Computed values

With a mean-field microkinetic model on RPBE//rev-vdW-DF2 (worse than guessing on published processes), we obtain for thermal ALD of MoSi2 on Si-terminated hexagonal MoSi2(10-11) from Mo(PF3)6, then SiH3N(CH3)2 (doses: 10 Pa for 2 s then 100 Pa for 10 s, with 5 s purges) (remark: this model missed its lab check; saturation is unsure, as dense layers rebuild the surface; no growth of MoSi2; that may be false, as this functional puts deposition too far uphill) a net Mo growth per cycle (400 °C) of 0.00 atoms/nm² and a net Si growth per cycle (400 °C) of 0.00 atoms/nm².